DFT results

Ca5Sb3 [P63/mcm]
functional: HSE06
calculated band-gap energy: 0.00 eV